Simulation summary

Crystal  Space group  Functional  Theoretical band gap [eV]
trigonal CaRhPtO6  P312  r2SCAN+rVV10  0.00